Computed values

| compound | symmetry | system | method | remark | result |
|---|---|---|---|---|---|
| BaZn₂Bi₂ | No. 164 | (101̄1) surface, d_slab = 7.2 Å | PBEsol | - | surface energy 0.26 J/m² |
| Mg₂Ag₃PdZn₂ | No. 69 | - | r²SCAN | - | volume 16.1 Å³ per atom |
| YSc8 | I4/mmm | - | PET-OMat-S (machine-learned potential) | - | lowest optical phonon at the zone centre (negative if imaginary) 114.3 cm⁻¹ |
| LiSrBO3 | P21/c | K substituting for Sr, 1 in 4 | AM05 | - | net spin moment of the cell 0.971 μB; largest spin moment on one atom 0.131 μB |
| SrLa₂Bi₉ | No. 123 | neutral lanthanum self-interstitial (Laᵢ), calculated in a cell of 24 atoms | vdW-DF2 | doubtful | density of states within about 0.4 eV of the Fermi level 0.489 states/eV per atom |
| Sr₃MgIn | No. 63 | (001) surface, d_slab = 11.5 Å | r²SCAN | - | work function 2.83 eV |
| ScHf₆N₈ | No. 225 | neutral scandium-on-hafnium antisite (ScHf), calculated in a cell of 30 atoms | HSE12s | - | density of states within about 0.4 eV of the Fermi level 0.125 states/eV per atom |
| TiSi | No. 63 | neutral vacant silicon site (VSi), calculated in a cell of 24 atoms | HISS | - | density of states within about 0.4 eV of the Fermi level 0.429 states/eV per atom |
| TaNb₄Si₃ | No. 140 | (101) surface, d_slab = 9.0 Å | PBEsol | - | density of states within about 0.2 eV of the Fermi level 0.633 states/eV per atom |
| GeSiO4 | Cmmm | - | HSE06 | - | volume 8.5 Å³ per atom |
| Ge3C2 | Imm2 | (110) surface, 11.4 Å film | HSE06 | - | ionization energy 4.85 eV |
| BaHfS₃ | No. 65 | substitutional bismuth impurity at the hafnium site (BiHf), 1-in-6 replacement | rMS-RPBEl | - | net spin moment of the cell 0.999 μB; largest spin moment on one atom 0.124 μB |
| HfNbCN | No. 99 | - | PBEsol | - | formation energy -1.19 eV per atom |
| HfZrVS₆ | No. 146 | - | r²SCAN+D3(BJ) | - | magnetic moment 0.11 μB per atom |
| TiMn₄Sn | No. 216 | neutral titanium-on-manganese antisite (TiMn), pure-element reservoirs, 24-atom supercell | SevenNet-l3i5 (machine-learned potential) | - | formation energy 0.04 eV |
| ScMn₆GaGe₅ | No. 187 | neutral vacant germanium site (VGe) (site 1 of 4), calculated in a cell of 39 atoms | r²SCAN | - | density of states within about 0.4 eV of the Fermi level 0.513 states/eV per atom; spin polarisation near the Fermi level -35.59 %; largest spin moment on one atom 2.752 μB |